Simulation summary

| formula | system | theory | remark | energy of the crystal that it was cut from relative to the bulk monoclinic (P21/c) phase [meV per cation] |
|---|---|---|---|---|
| unsupported (112) nanosheet comprising 6 cationic layers of t-Hf$_{0.5}$Zr$_{0.5}$O$_{2}$ (P42/nmc) | clean slab, Hf and Zr on alternating planes, indexed to a 3.6 × 3.6 × 5.2 Å bulk cell | r²SCAN+rVV10 | not checked against measurements | 94.9 |
| polar o-phase (Pca21) HfO$_{2}$ (011) film with 8 layers of metal ions and vacuum on both sides | polar along c, each face carrying 1 × 2 F in place of 1 O per 37 Å² | one-shot HSE06 on r²SCAN+rVV10 orbitals and geometries | not checked against measurements | 71.9 |
| polar o-phase (Pca21) ZrO$_{2}$ (001) film with 6 layers of metal ions and vacuum on both sides | 27 Å² surface cell, each face with 1 O replaced at 2 Cl per O, polar along [001], faces identified by polarization as cut | HSE06 on r²SCAN+rVV10 geometries | not checked against measurements | 62.7 |